Calculated properties

Task: estimate the r2SCAN result for Ag at the Σ13 (510)[001] symmetric tilt grain boundary in fcc Cu (substituting for Cu, 1.02 solute atoms per nm²).
Answer: shortest Ag-Cu distance 2.66 Å, Bader charge of the Ag solute -0.02 e and expansion normal to the boundary, relative to the clean one 0.03 Å